At the r2SCAN meta-GGA level, VSi19CN29H10 (space group P1) shows a mass per unit volume of 2.76 g/cm³ and a cohesive energy (E_coh) of 5.39 eV atom⁻¹.

At the r2SCAN+U+rVV10 level, monoclinic iron tungsten chloride (FeWCl6) (space group Cm, No. 8) (remark: the magnetic order is undecided) shows a maximum atomic magnetic moment μ_max of 3.97 μ_B and a saturation magnetisation μ_0M_s of 0.00 T.

At the r2SCAN meta-GGA level, tetragonal Na4CdOF4 (space group P4/nmm, No. 129) shows a volume of 12 Å³ per atom.

According to r2SCAN meta-GGA, monoclinic lead hafnium oxide (PbHfO4) (space group P2/c, No. 13) has a volume of 15 Å³ per atom.

According to r2SCAN meta-GGA, orthorhombic CoMnGaCrN4 (space group Pmn21, No. 31) has a maximum atomic magnetic moment μ_max of 2.96 μ_B, a saturation magnetisation μ_0M_s of 0.41 T and an absolute DOS spin polarization at EF of 99 %.

At the r2SCAN meta-GGA level, trigonal zinc gallium molybdenum oxide (Zn2GaMoO5) (space group P3m1, No. 156) shows a net spin moment of 0.0 μB per atom.

At the r2SCAN+rVV10 level, triclinic YRuO4(O2)Cl (space group P-1, No. 2) shows a volume of 16 Å³ per atom.

According to GW (G₀W₀@r2SCAN), Cs12TiPb5Sn3S4 (space group P1) (start: r²SCAN) has a theoretical energy band gap of 1.7 eV.

According to r2SCAN+rVV10, triclinic Hf2Si3Bi2 (space group P1, No. 1) has a volume of 22 Å³ per atom.

At the r2SCAN meta-GGA level, orthorhombic BeB2O4 (space group Pmn21, No. 31) shows a bulk modulus of 211 GPa.

According to r2SCAN meta-GGA, orthorhombic manganese oxide (MnO2) (space group Pbcn, No. 60) has a shear modulus of 149 GPa and a tensile modulus of 369 GPa.

According to r2SCAN meta-GGA, rhombohedral bismuth iridium oxide (Bi2IrO6) (space group R3, No. 146) has a mass per unit volume of 8.69 g/cm³, a cohesive energy (E_coh) of 4.18 eV atom⁻¹ and a Fermi-level density of states of 0.33 per eV per atom.

At the r2SCAN meta-GGA level, the (221) surface of MoMn (space group Pm-3m) shows a workfunction of 4.1 eV.

At the r2SCAN meta-GGA level, orthorhombic CaV4CoInSi (space group Pmm2, No. 25) (remark: the magnetic order is undecided) shows a maximum atomic magnetic moment μ_max of 1.94 μ_B, a saturation magnetisation μ_0M_s of 0.09 T, an absolute DOS spin polarization at EF of 3 % and an energetic preference for ferromagnetism over the lowest-lying alternative ordering of 0.0 meV per magnetic atom.

At the r2SCAN meta-GGA level, WC-type VN shows a formation enthalpy of -1.4 eV atom⁻¹. In the lab, VN (face centred cubic, Fm-3m) shows a formation enthalpy of -218 kJ/mol.

According to r2SCAN+rVV10, the (110) surface of Fr2Te (space group Pnma) has an E_surf of 0.3 J m⁻².